First-principles data

Compound & Theory & Hf-F distance (new bond in the first product) [Å] & Hf-F Mayer bond order (new bond in the first product) & Hirshfeld charge on the Hf in the first product [e] & H-I distance (new bond in the second product) [Å] & H-I Mayer bond order (new bond in the second product) \\
\hline
protonolysis reaction HfFI3(g) + HF(g) → HfF2I2(g) + HI(g) & ωB97X-D3(BJ) & 1.89 & 1.05 & 0.72 & 1.61 & 0.99 \\